- trigonal C4MoSiTi2 in P3m1, Ga substitutional on Si (site 1 of 2), 1 out of 6: r2SCAN+rVV10 (remark: doubtful: it includes the strain energy of another functional's geometry) ΔE_sub 0.55 eV
- tetragonal Se4SnZn2 in I-4, In substitutional on Sn, 1 out of 5: vdW-DF (remark: doubtful: it includes the strain energy of another functional's geometry) ΔE_sub 0.28 eV
- cubic AlS8V4 in F-43m, Se substitutional on S (4-fold site), 1 out of 16: DFT (PBEsol) ΔE_sub 0.45 eV
- orthorhombic AuCaIn2 in Cmcm, Sr substitutional on Ca, 1 out of 8: DFT (r2SCAN) ΔE_sub 0.04 eV
- monoclinic Al2Si2Sr3 in C2/m, Sn substitutional on Al, 1 out of 10: DFT (r2SCAN) ΔE_sub -0.20 eV
- rhombohedral Cl6Na2SnSr in R3, Zn substitutional on Na (site 1 of 2), 1 out of 8: DFT (PBEsol) ΔE_sub 3.68 eV
- Sr4Zn3Si in Pmm2, Ga substituting for Zn (site 1 of 3), 1 in 12: DFT (PBEsol) ΔE_sub -0.48 eV
- CdZn3Se2Te2 in Pmm2, As substituting for Se (next to 4 Zn), 1 in 8: MACE-MPA-0+D3(BJ) (machine-learned potential) ΔE_sub 1.30 eV
- monoclinic AsGaIn7Sb7 in Cm, P substitutional on Sb (site 1 of 7), 1 out of 21: hybrid DFT (HSE06) ΔE_sub -0.08 eV
- trigonal As3In8P4Sb in P3m1, Se substitutional on As (site 3 of 3), 1 out of 9: r2SCAN+SOC (remark: doubtful: it includes the strain energy of another functional's geometry) ΔE_sub 0.27 eV
- monoclinic Hg2S3SeZn2 in Cm, Br substitutional on Se, 1 out of 4: DFT (r2SCAN) ΔE_sub 0.69 eV
- rhombohedral Bi2Sb2Te3 in R-3m, Pb substitutional on Bi, 1 out of 8: DFT (r2SCAN) ΔE_sub 0.38 eV